Crystal	Space group	System	Functional	Remark	Defect formation enthalpy ΔHf [eV]
RhCu5	R32	neutral Rh vacancy, 24-atom cell, Cu-rich	GGA-PBEsol	-	1.33
Ag9ZnIn2	P4/mmm	neutral In vacancy, 24-atom cell, from the pure elements	HSE	doubtful: it includes the strain energy of another functional's geometry	0.78